| Compound | Case | Theory | Remark | Activation barrier from the separately adsorbed reactants [eV] |
|---|---|---|---|---|
| reaction MoO2(acac)2* + O* → MoO2(acac)* + CH3C(O)2CHC(CH3)O* on Mo(111) | acac: acetylacetonate | rev-vdW-DF2 | this method missed its lab check; the saddle is only one stage's, and another may be higher; the barrier may be too low, as DFT didn't follow the whole path; DFT didn't follow the whole path | 1.24 |
| elementary step CH₃C(CH)CHC(C)CH₂* + O* → CH₃C(C)CHC(C)CH₂* + OH* on Ru(101̄5) | - | RPBE//rev-vdW-DF2 | a much lower path may exist | 2.30 |